{"compound": "reaction Ni(CH₂CHCH₂)₂(g) + 2 SiH₂I₂(g) → NiSi₂(s) + 3 C₂H₂(g) + 4 H₂(g) + 2 I2(g)", "method": "ωB97M(2) with measured sublimation enthalpies and rev-vdW-DF2's formation energy of the solid", "remark": "the same calculation in ωB97M-V missed its lab check", "reaction enthalpy at 298 K [eV]": 8.01}
{"compound": "reaction Rh(EtCp)(chd)(g) + 69/2 H2O2(g) → Rh(s) + 13 CO2(g) + 43 H2O(g)", "system": "chd: 1,3-cyclohexadiene", "method": "CCSD(T) with measured sublimation enthalpies", "reaction enthalpy at 298 K [eV]": -114.45}
{"compound": "reaction Ru(CH2CHCHCH2)(PhEt)(g) + 16 CH3CH2OH(g) → Ru(s) + 16 CH3CHO(g) + 12 CH4(g)", "system": "PhEt: ethylbenzene", "method": "CCSD(T) with measured sublimation enthalpies", "reaction enthalpy at 298 K [eV]": 0.37}
{"compound": "the reaction 2 MoOF4(g) + 6 HI(g) → Mo(s) + MoO2F2(g) + 3 I2(g) + 6 HF(g)", "method": "ωB97M(2) with measured sublimation enthalpies", "remark": "the same calculation in ωB97M-V missed its lab check", "reaction enthalpy at 298 K [eV]": 1.22}
{"compound": "reaction RhCp(CO)2(g) + 2 Al(C2H5)3(g) → RhAl(s) + AlCp(g) + 6 C2H4(g) + 2 CO(g) + 3 H2(g)", "method": "CCSD(T) with measured sublimation enthalpies and rev-vdW-DF2's formation energy of the solid", "reaction enthalpy at 298 K [eV]": 3.88}
{"compound": "reaction 2 Ni(CH2CHCH2)Cp(g) + 1/2 Si2Cl6(g) + 7/2 H2(g) → Ni2Si(s) + 2 CpH(g) + 2 CH3CHCH2(g) + 3 HCl(g)", "method": "ωB97M-V with measured sublimation enthalpies and rev-vdW-DF2's formation energy of the solid", "remark": "this method missed its lab check", "reaction enthalpy at 298 K [eV]": -2.60}
{"compound": "reaction 2 Rh(C2H4)2Cp(g) + 9 AlH3(N(CH3)3)(g) → Rh2Al9(s) + 2 CpH(g) + 9 N(CH3)3(g) + 4 C2H4(g) + 25/2 H2(g)", "method": "ωB97M(2) with measured sublimation enthalpies and rev-vdW-DF2's formation energy of the solid", "remark": "the same calculation in ωB97M-V missed its lab check", "reaction enthalpy at 298 K [eV]": -3.02}
{"compound": "the reaction 31 NiCp2(g) + 12 SiCl4(g) + 55 H2(g) → Ni31Si12(s) + 62 CpH(g) + 48 HCl(g)", "method": "CCSD(T) with measured sublimation enthalpies and rev-vdW-DF2's formation energy of the solid", "reaction enthalpy at 298 K [eV]": 9.64}
{"compound": "the reaction Ir(cod)Cp(g) + 13/2 N2H4(g) → Ir(s) + 13 HCN(g) + 15 H2(g)", "system": "cod: 1,5-cyclooctadiene", "method": "CCSD(T) with measured sublimation enthalpies", "reaction enthalpy at 298 K [eV]": 9.08}
{"compound": "reaction MoF₅(g) + 13/4 SiH₄(g) → MoSi₂(s) + 5/4 SiF₄(g) + 13/2 H₂(g)", "method": "ωB97M(2) with measured sublimation enthalpies and rev-vdW-DF2's formation energy of the solid", "remark": "the same calculation in ωB97M-V missed its lab check", "reaction enthalpy at 298 K [eV]": -8.89}
{"compound": "reaction 2 Co(acac)2(g) + 1/2 Si2Cl6(g) + 31/2 H2(g) → Co2Si(s) + 10 C2H4(g) + 3 HCl(g) + 8 H2O(g)", "system": "acac: acetylacetonate", "method": "ωB97M(2) with measured sublimation enthalpies and rev-vdW-DF2's formation energy of the solid", "remark": "the same calculation in ωB97M-V missed its lab check", "reaction enthalpy at 298 K [eV]": 2.28}
{"compound": "reaction 3/2 [RhCl(CO)2]2(g) + 11 SiH3Cl(g) → Rh3Si4(s) + 7 SiCl2(g) + 6 CO(g) + 33/2 H2(g)", "method": "CCSD(T) with measured sublimation enthalpies and rev-vdW-DF2's formation energy of the solid", "reaction enthalpy at 298 K [eV]": 4.66}
{"compound": "net ALD reaction W(CH₃)₆(g) + 2 SiH₄(g) → WSi₂(s) + 6 CH₃(g) + 4 H₂(g)", "method": "ωB97M-V with measured sublimation enthalpies and rev-vdW-DF2's formation energy of the solid", "remark": "this method missed its lab check", "reaction enthalpy at 298 K [eV]": 5.05}
{"compound": "reaction Ir(acac)(CO)2(g) + 2 AlI3(g) → IrAl(s) + Al(acac)I2(g) + 2 CO(g) + 2 I2(g)", "system": "acac: acetylacetonate", "method": "ωB97M-V with measured sublimation enthalpies and rev-vdW-DF2's formation energy of the solid", "remark": "this method missed its lab check", "reaction enthalpy at 298 K [eV]": 0.36}
{"compound": "reaction Co(CH2CHCH2)(CO)3(g) + 2/3 Si3H8(g) → CoSi2(s) + 1/2 C2H4(g) + C2H2(g) + 3 CO(g) + 19/6 H2(g)", "method": "ωB97M-V with measured sublimation enthalpies and rev-vdW-DF2's formation energy of the solid", "remark": "this method missed its lab check", "reaction enthalpy at 298 K [eV]": 0.21}